DFT results

Q: What does DFT (PBEsol) give for the band of the Si-O stretch of OH bonded to Si (mixed with the motion of the slab's own bonds; the lower in wavenumber of 2 such; one mode per cell) at the reacting site after the step O-H* + SiMe3(NMe2) → O-SiMe2(NMe2)* + CH4 on a-SiO2 terminated by OH at an areal density of 4.1 nm⁻² (cell covering 1.5 square nanometres) (remark: not checked against measurements; one small patch, and a learned potential made the glass; the product may have lower forms; rough, from few k-points)?
A: The IIR per cell (in-plane, x + y) is 160 km/mol.

Q: What does PBEsol at r²SCAN's lattice give for the V_Si–H_i complex in diamond cubic Si in Fd-3m, No. 227 (charge state +1, C_3v symmetry)?
A: The H–Si bond length at the defect (64-site supercell, single k-point) is 1.514 Å.

Q: What does r²SCAN+rVV10 give for the clean NiAl(110) surface after uptake of 4.3 Br atoms/nm² (simulation cell with a 0.92 nm² cross-section parallel to the surface)?
A: The initial-state mean Bader charge of the surface aluminum atoms that go on to bond 1 added Br is 1.51 e, the mean net atomic charge (Bader) after modification, surface Al with 1 added Br neighbours is 1.82 e, the ⟨d(Al–Ni)⟩ of the intact back bonds before modification for surface Al bonded to 1 of the added Br atoms is 2.508 Å and the mean Al–Ni back-bond length after modification, intact back bonds of surface Al bonded to 1 added Br is 2.477 Å.

Task: estimate the r²SCAN on HSE06 geometries result for a vacancy of Zn next to interstitial H in InGaZnO4 in P2/m (Ga and Zn ordered in rows, charge 0, spin 1/2, about C1 symmetry, nucleus: In with 6 O at 2.14 to 2.24 Å, 3.08 Å from the atom with the most spin) (remark: this charge is never the stable one).
Answer: e²Qq/h of ¹¹⁵In 176 MHz and atomic spin population (Voronoi partitioning) -0.003 electrons

Task: estimate the LAK + Landauer transport result for S substituting for Al at the Σ5 (210)[001] symmetric tilt grain boundary in CsCl-type RuAl (0.84 solute atoms per nm²) (remark: the same calculation in r2SCAN missed its lab check on pure metals' clean boundaries; may not be converged).
Answer: ΔγGB (specific resistance change from the clean GB) 0.27 fΩ m², RA product 2.22 fΩ m², mean electron reflectivity 74.6 % and Landauer conductance per unit area 0.3368 ×10¹⁵ S/m²

Q: What does r2SCAN meta-GGA give for the polar Pca2₁ phase of ZrO2 with 6.25 cat.% Be and compensating vacancies on 3.12% of O sites (zero pressure, single Zr30Be2O62 SQS realization, uniform (no nucleation or domain walls) switching via Pbcm with through-plane O displacement past the cations) (remark: the same calculation in r2SCAN+rVV10 missed its lab check; real films switch at far lower fields)?
A: The intrinsic coercive field for forward switching, from the steepest slope of the energy path is 20.5 MV/cm and the intrinsic coercive field for backward switching, from the steepest slope of the energy path is 21.7 MV/cm.

Q: What does LAK on r²SCAN geometries give for an O atom (bonded to 2 Ga and 1 Zn at 1.84 to 2.04 Å) in amorphous In-Ga-Zn-O (In:Ga:Zn = 1:1:4) (defect-free quenched configuration #3) (remark: such values missed their lab check; a learned potential made the glass)?
A: The ¹⁷O quadrupole coupling constant (C_Q) is 4.47 MHz.

Task: estimate the harmonic transition-state theory on RPBE//rev-vdW-DF2 result for *CH2CH → *C2H2 + *H on t-MoSi2(112) (tetragonal phase, Si-terminated) (remark: the surface itself rearranges).
Answer: decadic logarithm of the forward rate coefficient in s⁻¹ at 200 °C -5.2, decadic logarithm of the forward rate coefficient in s⁻¹ at 300 °C -2.2, decadic logarithm of the forward rate coefficient in s⁻¹ at 400 °C -0.1 and log10 of the reverse rate coefficient in s⁻¹ per surface site at 300 °C, for unit coverages of the reacting species 0.4

Task: estimate the PBEsol (partly with r²SCAN force constants) + T-matrix and Boltzmann transport result for interstitial Si in α-Al2O3 in R-3c (charge +4, no free-carrier scattering, 1e20 defects/cm³) (remark: the same calculation in r2SCAN missed its lab check on dopants that give free carriers; the defect's scattering is probably a little low).
Answer: mean phonon-defect scattering rate τ⁻¹ at 2 THz from the force-constant perturbation VK alone 2.9 ns⁻¹, mean phonon-defect scattering rate τ⁻¹ at 3 THz from the force-constant perturbation VK alone 15 ns⁻¹, mean phonon-defect scattering rate τ⁻¹ at 4 THz from the force-constant perturbation VK alone 47 ns⁻¹, mean phonon-defect scattering rate τ⁻¹ at 6 THz from the force-constant perturbation VK alone 300 ns⁻¹, mean phonon-defect scattering rate τ⁻¹ at 8 THz from the force-constant perturbation VK alone 250 ns⁻¹ and mean phonon-defect scattering rate τ⁻¹ at 12 THz from the force-constant perturbation VK alone 290 ns⁻¹

Task: estimate the PBEsol on r²SCAN+rVV10 geometries result for an unsupported 5-cation-layer HfO2 (101) slab cleaved from the tetragonal P42/nmc phase (H2O adsorbed on both surfaces at 4 per 45 Å² each, indexed to lattice parameters 3.6, 3.6 and 5.2 Å) (remark: not checked against measurements; it may have no barrier to the lower form; only metastable).
Answer: energy with respect to the bulk monoclinic (P21/c) phase and isolated H2O at 0 K 4.4 meV per cation

Q: What does PBEsol ΔSCF on r²SCAN+rVV10 geometries give for an F atom (bonded to C, and to W of the surface) of intact adsorbed hexafluoroacetylacetone (enol) on adsorbate-free W(110) (surface concentration Γ = 0.88 nm⁻²) (remark: its lab check passed, but had no case like this)?
A: The F 1s binding energy (referenced to the Fermi level, calibrated to one measured line) is 687.26 eV.

Task: estimate the DFT (PBEsol) result for hexagonal Si3N4 in P63/m, No. 176 (β-Si3N4 structure, uniaxial tensile stress along [2-1-13]) (remark: not checked against measurements; the crystal gives way abruptly).
Answer: critical engineering strain εc at peak tensile stress 17.5 %